Compound, Case, Method, Remark, Energy of the final state relative to the neutral site alone and H2 in the gas [eV]
"V_O near the GeO2/Ge(001) interface, model 2", "1.5 Å into the Ge from interface 1, total charge 0, reaction: Ge-Ge + H2 → Ge-H + H-Ge", r2SCAN+rVV10, one path at one site in one model; the products have a lower arrangement; not checked against measurements, 1.10